Computed values

Within PET-MAD-S 1.6 (machine-learned potential), Y$_{3}$CdAl$_{3}$Ge$_{2}$ (space group P$\bar{6}$2m, no. 189) is found to have a stiffness matrix element C44 of 46.22 GPa, a Poisson's ratio (Voigt–Reuss–Hill average) of 0.299, an aggregate compressional wave velocity V$_{P}$ of 4.782 km s⁻¹, a S-wave velocity of the polycrystalline material of 2.562 km s⁻¹ and a Debye temperature derived from elastic moduli of 309.0 K. Within PET-OMat-S (machine-learned potential), Ba$_{3}$Fe$_{2}$S$_{6}$ (space group I4/mmm, no. 139) (remark: not the ground state) is found to have a stiffness matrix element C44 of 14.83 GPa, a Poisson's ratio (Voigt–Reuss–Hill average) of 0.294, an aggregate compressional wave velocity V$_{P}$ of 4.042 km s⁻¹, a S-wave velocity of the polycrystalline material of 2.184 km s⁻¹ and a Debye temperature derived from elastic moduli of 246.7 K. Within PET-OMAD-S (machine-learned potential), CaLiSn (space group I4/mmm, no. 139) is found to have a stiffness matrix element C44 of 17.88 GPa, a Poisson's ratio (Voigt–Reuss–Hill average) of 0.256, an aggregate compressional wave velocity V$_{P}$ of 4.005 km s⁻¹, a S-wave velocity of the polycrystalline material of 2.293 km s⁻¹ and a Debye temperature derived from elastic moduli of 259.1 K. Y2Pt3Si (space group R-3m) was studied in PET-OMat-S (machine-learned potential), where its stiffness matrix element C44 equals 42.94 GPa, its Poisson's ratio (Voigt–Reuss–Hill average) equals 0.304, its aggregate compressional wave velocity V$_{P}$ equals 4.404 km s⁻¹, its S-wave velocity of the polycrystalline material equals 2.336 km s⁻¹ and its Debye temperature derived from elastic moduli equals 295.0 K. BaLaScHfO$_{6}$ (space group R3, no. 146) was studied in SevenNet-0 (machine-learned potential), where its stiffness matrix element C44 equals 39.98 GPa, its largest normal-mode wavenumber at the simulation cell's Brillouin-zone center equals 619.4 cm-1, its Poisson's ratio (Voigt–Reuss–Hill average) equals 0.329, its aggregate compressional wave velocity V$_{P}$ equals 5.224 km s⁻¹, its S-wave velocity of the polycrystalline material equals 2.639 km s⁻¹ and its Debye temperature derived from elastic moduli equals 353.3 K. Within PET-OMat-S (machine-learned potential), Cd$_{7}$S$_{4}$Se$_{3}$ (space group R3m, no. 160) is found to have a stiffness matrix element C44 of 14.60 GPa, a Poisson's ratio (Voigt–Reuss–Hill average) of 0.348, an aggregate compressional wave velocity V$_{P}$ of 3.799 km s⁻¹, a S-wave velocity of the polycrystalline material of 1.833 km s⁻¹ and a Debye temperature derived from elastic moduli of 202.7 K. PtO (space group P42/mmc) was studied in r²SCAN, where its stiffness matrix element C44 equals 39.63 GPa, its Poisson's ratio (Voigt–Reuss–Hill average) equals 0.404, its aggregate compressional wave velocity V$_{P}$ equals 4.455 km s⁻¹, its S-wave velocity of the polycrystalline material equals 1.789 km s⁻¹ and its Debye temperature derived from elastic moduli equals 256.8 K. Within SevenNet-l3i5 (machine-learned potential), TaCo$_{2}$B$_{2}$ (space group I4/mmm, no. 139) is found to have a stiffness matrix element C44 of 108.2 GPa, a Poisson's ratio (Voigt–Reuss–Hill average) of 0.339, an aggregate compressional wave velocity V$_{P}$ of 6.326 km s⁻¹, a S-wave velocity of the polycrystalline material of 3.126 km s⁻¹ and a Debye temperature derived from elastic moduli of 489.3 K. Within PET-MAD-S 1.6 (machine-learned potential), Ba2In3Ge (space group R-3m) is found to have a stiffness matrix element C44 of 22.88 GPa, a Poisson's ratio (Voigt–Reuss–Hill average) of 0.257, an aggregate compressional wave velocity V$_{P}$ of 3.166 km s⁻¹, a S-wave velocity of the polycrystalline material of 1.810 km s⁻¹ and a Debye temperature derived from elastic moduli of 193.4 K. Within PET-OMat-S (machine-learned potential), SrRhAs (space group P63/mmc) is found to have a stiffness matrix element C44 of 24.43 GPa, a Poisson's ratio (Voigt–Reuss–Hill average) of 0.331, an aggregate compressional wave velocity V$_{P}$ of 4.046 km s⁻¹, a S-wave velocity of the polycrystalline material of 2.036 km s⁻¹ and a Debye temperature derived from elastic moduli of 236.4 K. Cs$_{2}$Mg$_{2}$PSb (space group P4mm, no. 99) was studied in PET-MAD-S 1.6 (machine-learned potential), where its stiffness matrix element C44 equals 13.85 GPa, its Poisson's ratio (Voigt–Reuss–Hill average) equals 0.189, its aggregate compressional wave velocity V$_{P}$ equals 3.255 km s⁻¹, its S-wave velocity of the polycrystalline material equals 2.017 km s⁻¹ and its Debye temperature derived from elastic moduli equals 207.8 K. KIrSe$_{2}$ (space group P$\bar{3}$m1, no. 164) was studied in MACE-MPA-0 (machine-learned potential), where its stiffness matrix element C44 equals 18.19 GPa, its Poisson's ratio (Voigt–Reuss–Hill average) equals 0.283, its aggregate compressional wave velocity V$_{P}$ equals 3.649 km s⁻¹, its S-wave velocity of the polycrystalline material equals 2.008 km s⁻¹ and its Debye temperature derived from elastic moduli equals 231.3 K. Sr$_{2}$SH$_{2}$ (space group I4/mmm, no. 139) was studied in PET-MAD-S 1.6+D3(BJ) (machine-learned potential), where its stiffness matrix element C44 equals 20.00 GPa, its Poisson's ratio (Voigt–Reuss–Hill average) equals 0.248, its aggregate compressional wave velocity V$_{P}$ equals 4.949 km s⁻¹, its S-wave velocity of the polycrystalline material equals 2.863 km s⁻¹ and its Debye temperature derived from elastic moduli equals 357.8 K. Within PET-OMat-S (machine-learned potential), Rb2LiTeH (space group P4/mmm) is found to have a stiffness matrix element C44 of 16.83 GPa, a Poisson's ratio (Voigt–Reuss–Hill average) of 0.276, an aggregate compressional wave velocity V$_{P}$ of 2.881 km s⁻¹, a S-wave velocity of the polycrystalline material of 1.603 km s⁻¹ and a Debye temperature derived from elastic moduli of 169.7 K. Within PBEsol+D3(BJ), GeBiTe3 (space group R-3) is found to have a stiffness matrix element C44 of 32.07 GPa and a Poisson's ratio (Voigt–Reuss–Hill average) of 0.269. Mg$_{2}$NbPd$_{3}$ (space group P4/mmm, no. 123) was studied in MACE-MPA-0 (machine-learned potential), where its stiffness matrix element C44 equals 73.60 GPa, its Poisson's ratio (Voigt–Reuss–Hill average) equals 0.303, its aggregate compressional wave velocity V$_{P}$ equals 4.903 km s⁻¹, its S-wave velocity of the polycrystalline material equals 2.606 km s⁻¹ and its Debye temperature derived from elastic moduli equals 342.9 K. K$_{2}$NiBr$_{5}$ (space group I4mm, no. 107) was studied in r²SCAN, where its stiffness matrix element C44 equals 2.50 GPa, its largest atomic spin magnetic moment equals 0.927 Bohr magnetons, its Poisson's ratio (Voigt–Reuss–Hill average) equals 0.377, its aggregate compressional wave velocity V$_{P}$ equals 2.416 km s⁻¹, its S-wave velocity of the polycrystalline material equals 1.073 km s⁻¹ and its Debye temperature derived from elastic moduli equals 113.3 K. SrMg$_{2}$AuGa (space group I4mm, no. 107) was studied in PET-OMAD-S (machine-learned potential), where its stiffness matrix element C44 equals 22.90 GPa, its Poisson's ratio (Voigt–Reuss–Hill average) equals 0.344, its aggregate compressional wave velocity V$_{P}$ equals 3.431 km s⁻¹, its S-wave velocity of the polycrystalline material equals 1.673 km s⁻¹ and its Debye temperature derived from elastic moduli equals 195.8 K. Within SevenNet-0 (machine-learned potential), LiKMoO$_{4}$ (space group I$\bar{4}$, no. 82) is found to have a stiffness matrix element C44 of 6.80 GPa, a Poisson's ratio (Voigt–Reuss–Hill average) of 0.367, an aggregate compressional wave velocity V$_{P}$ of 3.655 km s⁻¹, a S-wave velocity of the polycrystalline material of 1.677 km s⁻¹ and a Debye temperature derived from elastic moduli of 208.0 K. Within MACE-MPA-0 (machine-learned potential), Nb$_{3}$Zn$_{2}$ (space group I4/mmm, no. 139) is found to have a stiffness matrix element C44 of 22.09 GPa and a Poisson's ratio (Voigt–Reuss–Hill average) of 0.377. Ti6RuTe2 (space group P-62m) was studied in PET-OMat-S (machine-learned potential), where its stiffness matrix element C44 equals 45.33 GPa, its Poisson's ratio (Voigt–Reuss–Hill average) equals 0.360, its aggregate compressional wave velocity V$_{P}$ equals 4.915 km s⁻¹, its S-wave velocity of the polycrystalline material equals 2.300 km s⁻¹ and its Debye temperature derived from elastic moduli equals 294.1 K. Within PET-OMAD-S (machine-learned potential), NbRu$_{5}$ (space group P$\bar{6}$2m, no. 189) is found to have a stiffness matrix element C44 of 123.0 GPa, a Poisson's ratio (Voigt–Reuss–Hill average) of 0.301, an aggregate compressional wave velocity V$_{P}$ of 6.223 km s⁻¹, a S-wave velocity of the polycrystalline material of 3.317 km s⁻¹ and a Debye temperature derived from elastic moduli of 458.3 K. Within PET-MAD-S 1.6 (machine-learned potential), TaV$_{5}$W$_{2}$ (space group I4/mmm, no. 139) is found to have a stiffness matrix element C44 of 43.74 GPa, a Poisson's ratio (Voigt–Reuss–Hill average) of 0.369, an aggregate compressional wave velocity V$_{P}$ of 4.644 km s⁻¹, a S-wave velocity of the polycrystalline material of 2.118 km s⁻¹ and a Debye temperature derived from elastic moduli of 290.1 K. Within SevenNet-l3i5+D3(BJ) (machine-learned potential), Li2TeF6 (space group P-31m) is found to have a stiffness matrix element C44 of 41.04 GPa, a Poisson's ratio (Voigt–Reuss–Hill average) of 0.283, an aggregate compressional wave velocity V$_{P}$ of 4.767 km s⁻¹, a S-wave velocity of the polycrystalline material of 2.624 km s⁻¹ and a Debye temperature derived from elastic moduli of 383.4 K.